Within PBE, NiCuAl (100) (space group I4mm) (film thickness 4.4 Å) (remark: doubtful: it includes the strain energy of another functional's geometry) is found to have a surface energy per unit area of 1.87 J/m2. 3R-moly disulfide (space group R3m) was studied in non-SCC DFTB+LJ (tight binding), where its calculated E<sub>gap</sub> equals 1.79 eV.